{"compound": "Ir4In3Pb3", "space_group": "P2/c", "system": "2 + 2 superlattice", "method": "OFR2", "density of electronic states g(E) within roughly 0.4 eV on either side of the Fermi level [states/eV per atom]": 0.460}
{"compound": "orthorhombic TaMo3", "space_group": "Immm, #71", "method": "r2SCAN", "density of electronic states g(E) within roughly 0.4 eV on either side of the Fermi level [states/eV per atom]": 0.477}
{"compound": "tetragonal Zr2WAu", "space_group": "P4/mmm, #123", "method": "r2SCAN", "density of electronic states g(E) within roughly 0.4 eV on either side of the Fermi level [states/eV per atom]": 0.762}
{"compound": "Ru2SiGe", "space_group": "Fm-3m", "system": "1 + 1 superlattice", "method": "rSCAN", "density of electronic states g(E) within roughly 0.4 eV on either side of the Fermi level [states/eV per atom]": 0.170}
{"compound": "trigonal LiYbAg2SbP", "space_group": "P3m1, #156", "system": "superlattice with 1/1 periodicity", "method": "r2SCAN", "remark": "doubtful: the average over energy may be far from the value at the Fermi level itself, and can even change the other way", "density of electronic states g(E) within roughly 0.4 eV on either side of the Fermi level [states/eV per atom]": 2.044}
{"compound": "orthorhombic NiIrGe2", "space_group": "Pmc21, #26", "system": "superlattice with 1/1 periodicity", "method": "PBEsol", "density of electronic states g(E) within roughly 0.4 eV on either side of the Fermi level [states/eV per atom]": 0.329}
{"compound": "trigonal Ga2B2P3Sb", "space_group": "P3m1, #156", "method": "r2SCAN", "density of electronic states g(E) within roughly 0.4 eV on either side of the Fermi level [states/eV per atom]": 0.191}
{"compound": "orthorhombic VAu2", "space_group": "Immm, #71", "method": "LDA", "density of electronic states g(E) within roughly 0.4 eV on either side of the Fermi level [states/eV per atom]": 1.133, "spin polarisation in the vicinity of the Fermi level [%]": 52.25, "max. atomic spin moment m_s [Bohr magnetons]": 1.301}
{"compound": "tetragonal Ca2LaGeN", "space_group": "P4/mmm, #123", "method": "LDA", "density of electronic states g(E) within roughly 0.4 eV on either side of the Fermi level [states/eV per atom]": 0.098}
{"compound": "tetragonal Mg2YSi2", "space_group": "I4/mmm, #139", "method": "rSCAN", "density of electronic states g(E) within roughly 0.4 eV on either side of the Fermi level [states/eV per atom]": 0.398}
{"compound": "Y6HfTiO2", "space_group": "Pmma", "system": "2 + 2 superlattice", "method": "r2SCAN", "remark": "doubtful: the cells may be in different spin or electronic states, so their differences needn't come from the stated change", "density of electronic states g(E) within roughly 0.4 eV on either side of the Fermi level [states/eV per atom]": 1.125}
{"compound": "tetragonal NaPoSe2", "space_group": "I41/amd, #141", "method": "r2SCAN", "density of electronic states g(E) within roughly 0.4 eV on either side of the Fermi level [states/eV per atom]": 0.209}